First-principles data

Formula & Case & Functional & Remark & E$_{vac}$ − E$_{CBM}$ [eV] \\
\hline
MnNi$_{2}$Cl$_{6}$ & 2D sheet & vdW-DF2 & - & 5.90 \\
As2Te3 & sheet, +2.4% biaxial strain in its plane & PBE & - & 4.50 \\
Bi$_{2}$ScSbTe$_{6}$ & 2D sheet & HSE03 & doubtful & 4.00 \\
Zn$_{2}$PBr & 2D sheet, +1.5% uniaxial strain along a shortest lattice vector, other dimensions held & r2SCAN+D3(BJ) & doubtful & 3.72 \\
GeSb$_{2}$Se$_{2}$Te$_{2}$ & 2D sheet, +1.5% uniaxial strain along a shortest lattice vector & HSE06@PBE & doubtful & 5.41 \\
ordered W$_{0.5}$Mo$_{0.5}$Se$_{2}$ & 2D sheet & PBE & - & 3.74 \\
ordered In$_{0.5}$Ga$_{0.5}$Se & 2D sheet, +1.5% biaxial strain in its plane & LAK & doubtful & 4.59 \\
GeAs$_{2}$STe$_{3}$ & 2D sheet & RPBE & doubtful & 4.49 \\
ordered HfSe$_{1.5}$S$_{0.5}$ & 2D sheet, -0.8% uniaxial strain along a shortest lattice vector & revTPSS & - & 5.08 \\
SnCdO$_{2}$ & 2D sheet & PBEsol & doubtful & 3.49 \\
Bi2S3 & sheet, on the lattice of Bi2Se3 & HSE06@PBE & - & 5.50 \\
GeTaVS6 & sheet, on the lattice of SnTaVS6 & LDA & - & 5.64 \\
HgSbSeS$_{2}$ & 2D sheet, +3.2% biaxial strain in its plane & PBEsol & - & 4.83 \\
In$_{3}$AlGa$_{2}$Se$_{6}$ & 2D sheet & PBEsol & doubtful & 4.39 \\
MoS2 & sheet, +2% uniaxial strain along a shortest lattice vector, other dimensions held & LDA & - & 4.74 \\
Hf3SnSSe7 & sheet & HSE03 & - & 5.42 \\